First-principles data

osmium tetrachloride (OsCl₄) (No. 65); r²SCAN; max. atomic moment 1.06 μB; μ_0M_s 0.00 T; energy gain of the FM state over the most stable alternative spin configuration -7 meV per magnetic atom
MnNiBe (P63/mmc); r²SCAN; max. atomic moment 3.22 μB; μ_0M_s 0.00 T; unsigned degree of spin polarisation at EF 0.0 %; energy gain of the FM state over the most stable alternative spin configuration -14 meV per magnetic atom